First-principles data

Task: estimate the r²SCAN result for N2SrZn2 (P-3m1, no. 164).
Answer: volume 13.4 Å³ per atom

Q: What does r²SCAN give for Mo3N4 (P4/mmm)?
A: The E_f is -0.33 eV per atom.

Q: What does r²SCAN give for BSc (P3m1, no. 156) (remark: the magnetic order is undecided)?
A: The total magnetic moment per atom is 0.01 μB/atom.

Task: estimate the r²SCAN result for GeN6Ti2W (R3, no. 146).
Answer: E_f -0.74 eV per atom